Simulation summary

- BePH (space group C2/m, #12): HSE06 hybrid DFT theoretical VBM–CBM gap 2.27 eV
- Mg4MnRh5 (space group P4/mmm, #123): r2SCAN meta-GGA formation energy from the elements -0.47 eV/atom